{"formula": "Bi₃SbTe₆", "case": "neutral antimony on the tellurium site (SbTe) (site 1 of 6) in a sheet, 20 atoms/cell", "xc": "PBEsol", "remark": "doubtful", "work function φ [eV]": 5.3}